Relaxed structures from a DFT study of NH2NH adsorbed on Rh(211) precovered with 1.7 hfac per nm²

They can include metastable forms and reference structures, such as a clean host or a free molecule. Learned potentials proposed many of the starting structures, and made any amorphous part.

A slab (C15F18H6N2O6Rh120), relaxed in rev-vdW-DF2 with the first 60 atoms held:
167
Lattice="13.4753 0 0 -2.6951 13.2031 0 0 0 27.5" pbc="T T F"
Rh 6.738 0 6
Rh -0.27 1.32 6
Rh 6.199 2.641 6
Rh -0.808 3.961 6
Rh 5.66 5.281 6
Rh -1.347 6.601 6
Rh 5.121 7.922 6
Rh -1.887 9.242 6
Rh 4.582 10.562 6
Rh -2.426 11.883 6
Rh 2.156 0.44 6.778
Rh 8.624 1.76 6.778
Rh 1.617 3.081 6.778
Rh 8.085 4.401 6.778
Rh 1.078 5.721 6.778
Rh 7.546 7.042 6.778
Rh 0.539 8.362 6.778
Rh 7.007 9.682 6.778
Rh 0 11.002 6.778
Rh 6.468 12.323 6.778
Rh 11.05 0.88 7.556
Rh 4.043 2.2 7.556
Rh 10.511 3.521 7.556
Rh 3.504 4.841 7.556
Rh 9.972 6.161 7.556
Rh 2.965 7.482 7.556
Rh 9.433 8.802 7.556
Rh 2.426 10.122 7.556
Rh 8.894 11.443 7.556
Rh 1.887 12.763 7.556
Rh 0 0 8.334
Rh 6.468 1.32 8.334
Rh -0.539 2.641 8.334
Rh 5.929 3.961 8.334
Rh -1.078 5.281 8.334
Rh 5.39 6.601 8.334
Rh -1.617 7.922 8.334
Rh 4.851 9.242 8.334
Rh -2.156 10.562 8.334
Rh 4.312 11.883 8.334
Rh 8.894 0.44 9.112
Rh 1.887 1.76 9.112
Rh 8.355 3.081 9.112
Rh 1.347 4.401 9.112
Rh 7.816 5.721 9.112
Rh 0.808 7.042 9.112
Rh 7.277 8.362 9.112
Rh 0.27 9.682 9.112
Rh 6.738 11.002 9.112
Rh -0.269 12.323 9.112
Rh 4.312 0.88 9.89
Rh 10.78 2.2 9.89
Rh 3.773 3.521 9.89
Rh 10.241 4.841 9.89
Rh 3.234 6.161 9.89
Rh 9.702 7.482 9.89
Rh 2.695 8.802 9.89
Rh 9.163 10.122 9.89
Rh 2.156 11.443 9.89
Rh 8.624 12.763 9.89
Rh 13.179 1.316 10.648
Rh 12.647 3.962 10.645
Rh 5.636 5.276 10.649
Rh 5.103 7.921 10.647
Rh 11.03 11.878 10.646
Rh 6.182 2.634 10.657
Rh 12.11 6.605 10.652
Rh 11.569 9.242 10.654
Rh 4.56 10.561 10.656
Rh 4.028 13.195 10.657
Rh 2.131 0.438 11.399
Rh 8.61 1.742 11.392
Rh 1.588 3.079 11.402
Rh 8.063 4.398 11.398
Rh 1.062 5.723 11.39
Rh 7.513 7.047 11.431
Rh 0.517 8.365 11.405
Rh 6.987 9.677 11.419
Rh -0.015 10.999 11.392
Rh 6.447 12.302 11.434
Rh 11.052 0.886 12.226
Rh 4.045 2.205 12.204
Rh 10.514 3.523 12.177
Rh 3.497 4.836 12.23
Rh 9.976 6.169 12.204
Rh 2.967 7.482 12.191
Rh 9.42 8.783 12.232
Rh 8.879 11.437 12.184
Rh 1.894 12.771 12.19
Rh 2.424 10.129 12.251
Rh -0.002 0.003 13.015
Rh 6.48 1.308 13.019
Rh 12.923 2.65 13.008
Rh 5.938 3.944 13.031
Rh -1.067 5.298 13.015
Rh 5.38 6.584 12.989
Rh -1.607 7.937 13.035
Rh 4.855 9.259 12.972
Rh -2.149 10.575 13.003
Rh 4.325 11.879 13.03
Rh 8.918 0.433 13.705
Rh 1.83 1.779 13.679
Rh 8.319 3.051 13.68
Rh 1.321 4.421 13.688
Rh 7.775 5.71 13.681
Rh 0.784 7.041 13.688
Rh 0.256 9.698 13.697
Rh -0.314 12.312 13.676
Rh 7.227 8.343 13.76
Rh 6.719 10.959 13.9
Rh 9.2 10.132 14.444
Rh 4.216 0.877 14.459
Rh 10.745 2.215 14.478
Rh 3.715 3.533 14.463
Rh 10.186 4.803 14.453
Rh 3.251 6.119 14.481
Rh 9.7 7.447 14.463
Rh 2.686 8.876 14.506
Rh 2.077 11.472 14.496
Rh 8.622 12.76 14.457
O 6.451 8.716 15.637
N 3.742 7.648 15.759
H 4.714 8.01 15.901
C 6.855 9.998 15.897
O 11.221 2.924 16.297
C 10.972 4.23 16.327
C 8.297 10 16.336
C 4.87 0.302 16.372
F 7.219 0.71 16.446
O 2.375 12.191 16.366
O 8.845 12.395 16.396
C 3.48 0.789 16.475
O 3.347 3.213 16.5
F -0.145 4.562 16.496
C 9.568 4.642 16.527
O 9.418 7.064 16.503
F 4.61 10.571 16.538
C 9.164 11.121 16.515
N 2.808 8.317 16.561
F 12.091 6.346 16.701
H 0.091 13.174 16.704
H 8.924 3.792 16.779
H 8.602 9.063 16.814
F -2.01 11.703 16.776
C 3.02 2.079 16.929
F 5.93 2.407 16.903
C 12.139 5.017 16.945
F 6.662 5.654 16.907
C 9.028 5.918 16.873
C 5.916 10.641 16.923
C 6.043 1.062 17.006
H 2.087 7.707 16.952
H 3.205 8.998 17.218
F 10.92 9.637 17.241
F 6.207 11.916 17.193
C 10.481 10.916 17.277
F 0.742 1.674 17.429
C 7.731 5.903 17.718
C 1.908 2.057 18.005
F 5.988 9.946 18.102
F 6.113 0.762 18.327
F 12.127 4.855 18.293
F 7.526 7.082 18.323
F 1.734 3.261 18.565
F 10.319 11.256 18.579
F 7.755 4.937 18.662
F 2.199 1.167 18.983

A slab (C15F18H6N2O6Rh120), relaxed in rev-vdW-DF2 with the first 60 atoms held:
167
Lattice="13.4753 0 0 -2.6951 13.2031 0 0 0 27.5" pbc="T T F"
Rh 6.738 0 6
Rh -0.27 1.32 6
Rh 6.199 2.641 6
Rh -0.808 3.961 6
Rh 5.66 5.281 6
Rh -1.347 6.601 6
Rh 5.121 7.922 6
Rh -1.887 9.242 6
Rh 4.582 10.562 6
Rh -2.426 11.883 6
Rh 2.156 0.44 6.778
Rh 8.624 1.76 6.778
Rh 1.617 3.081 6.778
Rh 8.085 4.401 6.778
Rh 1.078 5.721 6.778
Rh 7.546 7.042 6.778
Rh 0.539 8.362 6.778
Rh 7.007 9.682 6.778
Rh 0 11.002 6.778
Rh 6.468 12.323 6.778
Rh 11.05 0.88 7.556
Rh 4.043 2.2 7.556
Rh 10.511 3.521 7.556
Rh 3.504 4.841 7.556
Rh 9.972 6.161 7.556
Rh 2.965 7.482 7.556
Rh 9.433 8.802 7.556
Rh 2.426 10.122 7.556
Rh 8.894 11.443 7.556
Rh 1.887 12.763 7.556
Rh 0 0 8.334
Rh 6.468 1.32 8.334
Rh -0.539 2.641 8.334
Rh 5.929 3.961 8.334
Rh -1.078 5.281 8.334
Rh 5.39 6.601 8.334
Rh -1.617 7.922 8.334
Rh 4.851 9.242 8.334
Rh -2.156 10.562 8.334
Rh 4.312 11.883 8.334
Rh 8.894 0.44 9.112
Rh 1.887 1.76 9.112
Rh 8.355 3.081 9.112
Rh 1.347 4.401 9.112
Rh 7.816 5.721 9.112
Rh 0.808 7.042 9.112
Rh 7.277 8.362 9.112
Rh 0.27 9.682 9.112
Rh 6.738 11.002 9.112
Rh -0.269 12.323 9.112
Rh 4.312 0.88 9.89
Rh 10.78 2.2 9.89
Rh 3.773 3.521 9.89
Rh 10.241 4.841 9.89
Rh 3.234 6.161 9.89
Rh 9.702 7.482 9.89
Rh 2.695 8.802 9.89
Rh 9.163 10.122 9.89
Rh 2.156 11.443 9.89
Rh 8.624 12.763 9.89
Rh 13.187 1.317 10.647
Rh 6.173 2.637 10.646
Rh 12.648 3.959 10.652
Rh 5.642 5.288 10.651
Rh 12.103 6.598 10.654
Rh 5.104 7.924 10.658
Rh 11.576 9.244 10.652
Rh 4.555 10.557 10.667
Rh 11.03 11.875 10.659
Rh 4.022 13.196 10.65
Rh 2.128 0.431 11.413
Rh 8.596 1.756 11.397
Rh 1.603 3.075 11.388
Rh 8.059 4.4 11.396
Rh 1.056 5.721 11.395
Rh 7.53 7.055 11.422
Rh 0.518 8.361 11.4
Rh 6.983 9.675 11.416
Rh -0.016 11.005 11.421
Rh 6.449 12.314 11.388
Rh 11.051 0.89 12.181
Rh 4.049 2.204 12.221
Rh 10.515 3.519 12.205
Rh 3.509 4.845 12.179
Rh 9.973 6.142 12.225
Rh 2.972 7.484 12.221
Rh 9.445 8.807 12.169
Rh 8.897 11.462 12.222
Rh 1.882 12.748 12.197
Rh 2.43 10.106 12.254
Rh 13.468 0.011 13.009
Rh 6.473 1.32 13.012
Rh -0.524 2.641 13.012
Rh 5.922 3.966 13.004
Rh -1.066 5.276 13.027
Rh 5.413 6.62 13.018
Rh 11.847 7.92 13.012
Rh 4.858 9.249 13.035
Rh 11.306 10.562 13.034
Rh 4.311 11.884 13.03
Rh 8.858 0.431 13.679
Rh 1.899 1.788 13.688
Rh 8.311 3.083 13.684
Rh 1.317 4.39 13.678
Rh 7.801 5.696 13.677
Rh 0.764 7.037 13.689
Rh 0.231 9.646 13.688
Rh 6.725 11.047 13.682
Rh -0.303 12.338 13.742
Rh 7.267 8.353 13.793
Rh 4.32 0.882 14.446
Rh 9.707 7.433 14.448
Rh 10.72 2.178 14.462
Rh 3.735 3.532 14.465
Rh 10.223 4.827 14.46
Rh 3.201 6.136 14.471
Rh 2.644 8.769 14.483
Rh 9.104 10.098 14.455
Rh 2.085 11.423 14.522
Rh 8.587 12.78 14.485
N 7.888 8.945 15.695
O -0.819 12.2 15.807
O 11.683 0.285 16.332
C 11.486 1.601 16.339
O 4.22 4.195 16.298
C 4.009 5.505 16.324
N 8.715 7.909 16.274
O 4.512 0.495 16.396
H 7.212 9.328 16.37
C 2.212 12.438 16.447
F 0.379 1.848 16.518
C 10.101 2.087 16.523
O 9.986 4.518 16.52
F 6.379 5.821 16.472
C 2.624 5.994 16.507
C -0.132 11.426 16.514
H 8.151 7.128 16.64
O 2.471 8.405 16.563
C 1.301 11.297 16.551
F 4.495 13.125 16.612
F 12.676 3.682 16.665
H 9.42 1.27 16.79
H 1.947 5.179 16.794
F 5.143 7.596 16.784
C 12.68 2.357 16.944
C 9.643 3.382 16.948
C 5.185 6.252 16.962
H 9.322 8.29 17.013
F 4.074 11.017 17.034
C 2.264 7.276 17.067
F -0.742 9.185 17.055
H 1.682 10.432 17.099
C 3.579 12.277 17.133
F 7.343 2.995 17.384
C -0.942 10.479 17.435
F 11.213 10.722 17.364
C 8.495 3.38 17.986
F 0.266 6.724 18.229
F 12.651 2.234 18.297
F 5.208 6.03 18.298
C 1.51 7.236 18.414
F 8.306 4.605 18.512
F 3.473 12.563 18.454
F -0.557 10.597 18.723
F 8.743 2.519 18.997
F 1.396 8.454 18.963
F 2.155 6.434 19.291

A slab (C15F18H6N2O6Rh120), relaxed in rev-vdW-DF2 with the first 60 atoms held:
167
Lattice="13.4753 0 0 -2.6951 13.2031 0 0 0 27.5" pbc="T T F"
Rh 6.738 0 6
Rh -0.27 1.32 6
Rh 6.199 2.641 6
Rh -0.808 3.961 6
Rh 5.66 5.281 6
Rh -1.347 6.601 6
Rh 5.121 7.922 6
Rh -1.887 9.242 6
Rh 4.582 10.562 6
Rh -2.426 11.883 6
Rh 2.156 0.44 6.778
Rh 8.624 1.76 6.778
Rh 1.617 3.081 6.778
Rh 8.085 4.401 6.778
Rh 1.078 5.721 6.778
Rh 7.546 7.042 6.778
Rh 0.539 8.362 6.778
Rh 7.007 9.682 6.778
Rh 0 11.002 6.778
Rh 6.468 12.323 6.778
Rh 11.05 0.88 7.556
Rh 4.043 2.2 7.556
Rh 10.511 3.521 7.556
Rh 3.504 4.841 7.556
Rh 9.972 6.161 7.556
Rh 2.965 7.482 7.556
Rh 9.433 8.802 7.556
Rh 2.426 10.122 7.556
Rh 8.894 11.443 7.556
Rh 1.887 12.763 7.556
Rh 0 0 8.334
Rh 6.468 1.32 8.334
Rh -0.539 2.641 8.334
Rh 5.929 3.961 8.334
Rh -1.078 5.281 8.334
Rh 5.39 6.601 8.334
Rh -1.617 7.922 8.334
Rh 4.851 9.242 8.334
Rh -2.156 10.562 8.334
Rh 4.312 11.883 8.334
Rh 8.894 0.44 9.112
Rh 1.887 1.76 9.112
Rh 8.355 3.081 9.112
Rh 1.347 4.401 9.112
Rh 7.816 5.721 9.112
Rh 0.808 7.042 9.112
Rh 7.277 8.362 9.112
Rh 0.27 9.682 9.112
Rh 6.738 11.002 9.112
Rh -0.269 12.323 9.112
Rh 4.312 0.88 9.89
Rh 10.78 2.2 9.89
Rh 3.773 3.521 9.89
Rh 10.241 4.841 9.89
Rh 3.234 6.161 9.89
Rh 9.702 7.482 9.89
Rh 2.695 8.802 9.89
Rh 9.163 10.122 9.89
Rh 2.156 11.443 9.89
Rh 8.624 12.763 9.89
Rh 6.18 2.64 10.648
Rh 5.101 7.915 10.648
Rh 11.563 9.236 10.644
Rh 11.031 11.882 10.645
Rh 13.188 1.321 10.653
Rh 12.64 3.957 10.661
Rh 5.635 5.275 10.654
Rh 12.11 6.593 10.65
Rh 4.562 10.557 10.653
Rh 4.016 13.196 10.652
Rh 2.141 0.436 11.391
Rh 8.606 1.759 11.396
Rh 1.593 3.08 11.4
Rh 8.059 4.403 11.424
Rh 1.06 5.713 11.392
Rh 7.519 7.028 11.423
Rh 0.512 8.355 11.399
Rh 6.991 9.671 11.387
Rh -0.025 10.997 11.401
Rh 6.444 12.319 11.395
Rh 11.058 0.886 12.21
Rh 4.045 2.201 12.188
Rh 10.514 3.511 12.247
Rh 3.507 4.838 12.248
Rh 9.971 6.149 12.194
Rh 2.968 7.48 12.185
Rh 9.438 8.807 12.22
Rh 2.429 10.117 12.209
Rh 8.898 11.445 12.177
Rh 1.88 12.754 12.239
Rh 0.014 0.009 13.017
Rh 6.46 1.316 12.995
Rh -0.532 2.644 13.037
Rh 5.934 3.96 13.014
Rh -1.068 5.278 13.024
Rh 5.387 6.607 13.007
Rh -1.608 7.921 13.01
Rh 4.865 9.236 13.011
Rh 11.309 10.563 13.001
Rh 4.323 11.874 13.025
Rh 8.846 0.439 13.681
Rh 1.857 1.759 13.677
Rh 8.325 3.043 13.685
Rh 1.343 4.406 13.704
Rh 0.776 7.024 13.68
Rh 7.297 8.386 13.693
Rh 0.224 9.684 13.687
Rh 6.703 10.981 13.677
Rh -0.296 12.313 13.684
Rh 7.787 5.728 13.764
Rh 9.716 7.486 14.444
Rh 4.317 0.806 14.501
Rh 10.734 2.171 14.479
Rh 3.748 3.552 14.49
Rh 10.189 4.827 14.517
Rh 3.187 6.153 14.491
Rh 2.639 8.771 14.463
Rh 9.139 10.137 14.473
Rh 2.132 11.418 14.457
Rh 8.575 12.731 14.451
O 7.316 5.604 15.833
N 4.493 2.291 15.941
H 5.431 2.385 16.348
O 3.614 6.872 16.331
C 3.429 8.189 16.329
O 9.691 10.873 16.266
C 9.401 12.171 16.305
C 10.446 5.832 16.41
O 10.114 7.112 16.365
N 3.808 1.197 16.503
O 10.431 1.747 16.517
C 9.466 4.74 16.531
F 5.802 8.397 16.505
C 2.05 8.686 16.54
O 1.99 11.119 16.533
C 7.985 12.53 16.536
F -1.723 12.591 16.506
F -0.715 6.403 16.566
F 4.66 10.256 16.611
F 13.136 1.116 16.724
H 2.824 1.387 16.712
C 8.056 5.04 16.663
H 1.368 7.876 16.819
H 7.381 11.655 16.792
C 10.096 0.577 16.883
C 4.637 8.937 16.919
C 1.604 9.987 16.945
C 10.532 12.989 16.946
F 7.714 0.735 16.961
F 12.231 4.32 16.988
H 9.81 3.881 17.116
C 11.805 5.6 17.09
H 4.301 0.676 17.238
F -0.725 9.678 17.286
C 8.817 0.538 17.749
F 6.749 3.382 17.764
C 0.416 10.01 17.936
C 7.33 4.612 17.962
F 6.36 5.471 18.286
F 4.606 8.845 18.274
F 10.519 12.806 18.292
F 11.715 5.893 18.411
F 5.947 12.572 18.393
F 0.253 11.235 18.474
F 8.84 1.524 18.667
F 0.592 9.128 18.944
F 8.175 4.493 19

A slab (C15F18H6N2O6Rh120), relaxed in rev-vdW-DF2 with the first 60 atoms held:
167
Lattice="13.4753 0 0 -2.6951 13.2031 0 0 0 27.5" pbc="T T F"
Rh 6.738 0 6
Rh -0.27 1.32 6
Rh 6.199 2.641 6
Rh -0.808 3.961 6
Rh 5.66 5.281 6
Rh -1.347 6.601 6
Rh 5.121 7.922 6
Rh -1.887 9.242 6
Rh 4.582 10.562 6
Rh -2.426 11.883 6
Rh 2.156 0.44 6.778
Rh 8.624 1.76 6.778
Rh 1.617 3.081 6.778
Rh 8.085 4.401 6.778
Rh 1.078 5.721 6.778
Rh 7.546 7.042 6.778
Rh 0.539 8.362 6.778
Rh 7.007 9.682 6.778
Rh 0 11.002 6.778
Rh 6.468 12.323 6.778
Rh 11.05 0.88 7.556
Rh 4.043 2.2 7.556
Rh 10.511 3.521 7.556
Rh 3.504 4.841 7.556
Rh 9.972 6.161 7.556
Rh 2.965 7.482 7.556
Rh 9.433 8.802 7.556
Rh 2.426 10.122 7.556
Rh 8.894 11.443 7.556
Rh 1.887 12.763 7.556
Rh 0 0 8.334
Rh 6.468 1.32 8.334
Rh -0.539 2.641 8.334
Rh 5.929 3.961 8.334
Rh -1.078 5.281 8.334
Rh 5.39 6.601 8.334
Rh -1.617 7.922 8.334
Rh 4.851 9.242 8.334
Rh -2.156 10.562 8.334
Rh 4.312 11.883 8.334
Rh 8.894 0.44 9.112
Rh 1.887 1.76 9.112
Rh 8.355 3.081 9.112
Rh 1.347 4.401 9.112
Rh 7.816 5.721 9.112
Rh 0.808 7.042 9.112
Rh 7.277 8.362 9.112
Rh 0.27 9.682 9.112
Rh 6.738 11.002 9.112
Rh -0.269 12.323 9.112
Rh 4.312 0.88 9.89
Rh 10.78 2.2 9.89
Rh 3.773 3.521 9.89
Rh 10.241 4.841 9.89
Rh 3.234 6.161 9.89
Rh 9.702 7.482 9.89
Rh 2.695 8.802 9.89
Rh 9.163 10.122 9.89
Rh 2.156 11.443 9.89
Rh 8.624 12.763 9.89
Rh 13.181 1.316 10.644
Rh 12.648 3.961 10.644
Rh 5.103 7.92 10.649
Rh 11.031 11.876 10.649
Rh 4.022 13.199 10.648
Rh 6.178 2.638 10.655
Rh 5.631 5.274 10.65
Rh 12.108 6.604 10.654
Rh 11.562 9.239 10.662
Rh 4.559 10.557 10.657
Rh 2.128 0.436 11.399
Rh 8.608 1.754 11.387
Rh 1.591 3.077 11.402
Rh 8.06 4.4 11.397
Rh 1.064 5.719 11.388
Rh 7.518 7.039 11.402
Rh 0.517 8.363 11.402
Rh 6.989 9.687 11.423
Rh -0.018 10.995 11.394
Rh 6.439 12.312 11.417
Rh 11.056 0.888 12.218
Rh 4.046 2.2 12.21
Rh 10.515 3.526 12.176
Rh 3.497 4.834 12.243
Rh 9.976 6.167 12.217
Rh 2.969 7.48 12.188
Rh 2.429 10.122 12.246
Rh 8.893 11.431 12.194
Rh 1.888 12.768 12.186
Rh 9.437 8.787 12.251
Rh 0.007 0.003 13.01
Rh 6.483 1.317 13.014
Rh 12.929 2.649 13.004
Rh 5.94 3.953 13.029
Rh -1.063 5.295 13.007
Rh 5.38 6.592 13.011
Rh -1.602 7.933 13.041
Rh 4.862 9.241 13.001
Rh 11.317 10.565 13.022
Rh 4.308 11.89 13.007
Rh 8.911 0.467 13.69
Rh 1.842 1.77 13.685
Rh 8.324 3.069 13.68
Rh 1.318 4.402 13.691
Rh 7.773 5.718 13.691
Rh 0.784 7.034 13.679
Rh 7.247 8.326 13.688
Rh 0.261 9.696 13.697
Rh -0.306 12.313 13.678
Rh 6.713 11.014 13.755
Rh 8.634 12.771 14.441
Rh 4.25 0.862 14.467
Rh 10.744 2.213 14.466
Rh 3.737 3.524 14.465
Rh 10.21 4.817 14.461
Rh 3.217 6.106 14.476
Rh 9.659 7.453 14.479
Rh 2.687 8.869 14.515
Rh 9.108 10.108 14.522
Rh 2.095 11.461 14.483
O 6.231 10.886 15.829
N 3.458 7.543 15.91
C 4.986 0.243 16.349
O 11.271 2.898 16.28
C 11.055 4.208 16.303
H 4.376 7.792 16.296
C 9.321 11.135 16.418
O 2.457 12.124 16.358
O 8.952 12.404 16.377
F 7.358 0.451 16.518
C 3.612 0.764 16.511
O 3.531 3.192 16.526
F -0.053 4.495 16.469
C 9.666 4.678 16.511
N 2.433 8.277 16.534
O 9.499 7.091 16.558
C 8.376 10.019 16.558
C 6.952 10.22 16.607
F -1.856 11.771 16.565
F 6.208 2.302 16.692
F -1.261 6.306 16.655
H 9.007 3.853 16.81
H 1.611 7.712 16.768
H 0.215 13.166 16.77
C 12.24 4.973 16.911
C 6.193 0.974 16.955
C 3.193 2.066 16.968
C 9.28 5.957 17.05
F 11.154 9.675 16.992
H 8.746 9.165 17.134
C 10.688 10.943 17.093
H 2.739 8.91 17.282
F 6.111 8.143 17.407
F 0.924 1.673 17.529
C 6.18 9.48 17.721
F 4.907 9.919 17.827
C 2.104 2.071 18.068
F 7.174 5.512 18.051
F 6.171 0.835 18.308
F 12.228 4.83 18.262
C 8.439 5.916 18.344
F 10.598 11.234 18.415
F 1.939 3.289 18.601
F 8.374 7.12 18.936
F 6.768 9.588 18.919
F 2.414 1.207 19.063
F 8.954 5.035 19.228

A slab (C15F18H3O6Rh120), relaxed in rev-vdW-DF2 with the first 60 atoms held:
162
Lattice="13.4753 0 0 -2.6951 13.2031 0 0 0 27.5" pbc="T T F"
Rh 6.738 0 6
Rh -0.27 1.32 6
Rh 6.199 2.641 6
Rh -0.808 3.961 6
Rh 5.66 5.281 6
Rh -1.347 6.601 6
Rh 5.121 7.922 6
Rh -1.887 9.242 6
Rh 4.582 10.562 6
Rh -2.426 11.883 6
Rh 2.156 0.44 6.778
Rh 8.624 1.76 6.778
Rh 1.617 3.081 6.778
Rh 8.085 4.401 6.778
Rh 1.078 5.721 6.778
Rh 7.546 7.042 6.778
Rh 0.539 8.362 6.778
Rh 7.007 9.682 6.778
Rh 0 11.002 6.778
Rh 6.468 12.323 6.778
Rh 11.05 0.88 7.556
Rh 4.043 2.2 7.556
Rh 10.511 3.521 7.556
Rh 3.504 4.841 7.556
Rh 9.972 6.161 7.556
Rh 2.965 7.482 7.556
Rh 9.433 8.802 7.556
Rh 2.426 10.122 7.556
Rh 8.894 11.443 7.556
Rh 1.887 12.763 7.556
Rh 0 0 8.334
Rh 6.468 1.32 8.334
Rh -0.539 2.641 8.334
Rh 5.929 3.961 8.334
Rh -1.078 5.281 8.334
Rh 5.39 6.601 8.334
Rh -1.617 7.922 8.334
Rh 4.851 9.242 8.334
Rh -2.156 10.562 8.334
Rh 4.312 11.883 8.334
Rh 8.894 0.44 9.112
Rh 1.887 1.76 9.112
Rh 8.355 3.081 9.112
Rh 1.347 4.401 9.112
Rh 7.816 5.721 9.112
Rh 0.808 7.042 9.112
Rh 7.277 8.362 9.112
Rh 0.27 9.682 9.112
Rh 6.738 11.002 9.112
Rh -0.269 12.323 9.112
Rh 4.312 0.88 9.89
Rh 10.78 2.2 9.89
Rh 3.773 3.521 9.89
Rh 10.241 4.841 9.89
Rh 3.234 6.161 9.89
Rh 9.702 7.482 9.89
Rh 2.695 8.802 9.89
Rh 9.163 10.122 9.89
Rh 2.156 11.443 9.89
Rh 8.624 12.763 9.89
Rh 13.178 1.313 10.649
Rh 12.646 3.961 10.646
Rh 6.184 2.636 10.654
Rh 5.638 5.279 10.653
Rh 12.108 6.604 10.652
Rh 5.1 7.921 10.652
Rh 11.569 9.242 10.654
Rh 4.564 10.558 10.657
Rh 11.028 11.876 10.65
Rh 4.032 13.195 10.655
Rh 2.131 0.436 11.399
Rh 8.612 1.744 11.39
Rh 1.585 3.073 11.398
Rh 8.063 4.4 11.397
Rh 1.058 5.718 11.385
Rh 7.511 7.045 11.428
Rh 0.512 8.366 11.398
Rh 6.984 9.673 11.419
Rh -0.019 11.002 11.39
Rh 6.45 12.304 11.428
Rh 11.053 0.884 12.226
Rh 4.046 2.201 12.201
Rh 10.512 3.521 12.177
Rh 3.503 4.815 12.213
Rh 9.974 6.17 12.204
Rh 2.959 7.483 12.185
Rh 9.422 8.788 12.234
Rh 2.429 10.155 12.221
Rh 8.876 11.437 12.186
Rh 1.895 12.774 12.184
Rh 6.482 1.312 13.014
Rh 12.926 2.65 13.009
Rh 5.936 3.946 13.031
Rh -1.072 5.296 13.01
Rh 5.369 6.588 13.01
Rh -1.612 7.931 13.026
Rh 4.843 9.254 13.008
Rh -2.131 10.565 13.013
Rh 4.327 11.882 13.027
Rh -2.691 13.201 13.017
Rh 8.915 0.435 13.701
Rh 1.835 1.775 13.68
Rh 8.319 3.054 13.679
Rh 1.322 4.413 13.685
Rh 7.771 5.709 13.682
Rh 0.79 7.048 13.686
Rh 7.24 8.341 13.749
Rh 0.28 9.697 13.704
Rh -0.303 12.306 13.682
Rh 6.715 10.961 13.873
Rh 3.17 6.173 14.418
Rh 2.646 8.771 14.43
Rh 9.198 10.139 14.448
Rh 4.227 0.875 14.452
Rh 10.745 2.217 14.476
Rh 3.716 3.531 14.462
Rh 10.183 4.805 14.452
Rh 9.704 7.447 14.464
Rh 2.118 11.463 14.504
Rh 8.623 12.762 14.454
O 6.473 8.698 15.585
C 6.834 9.966 15.88
O 11.216 2.922 16.295
C 10.976 4.229 16.328
C 8.271 10.015 16.334
O 2.502 12.257 16.322
C 4.936 0.355 16.358
F 7.261 0.909 16.385
O 8.743 12.419 16.407
C 3.527 0.776 16.486
O 3.306 3.195 16.477
F -0.14 4.549 16.467
C 9.576 4.651 16.527
O 9.435 7.075 16.504
F 4.548 10.329 16.501
C 9.1 11.158 16.532
F 12.103 6.34 16.67
H 0.177 13.135 16.731
H 8.925 3.807 16.781
H 8.597 9.086 16.814
F -2.085 11.786 16.773
C 3.013 2.054 16.916
F 5.882 2.498 16.945
C 12.154 5.016 16.929
F 6.696 5.601 16.935
C 9.045 5.932 16.88
C 5.824 10.587 16.864
C 6.082 1.161 16.992
F 5.974 11.916 16.998
F 0.721 1.664 17.338
F 10.884 9.715 17.265
C 10.425 10.986 17.293
C 7.753 5.916 17.735
C 1.875 2.01 17.964
F 6.006 10.032 18.093
F 6.206 0.813 18.293
F 12.152 4.862 18.275
F 7.519 7.11 18.292
F 1.703 3.196 18.556
F 10.261 11.339 18.587
F 7.816 4.987 18.713
F 2.126 1.083 18.915
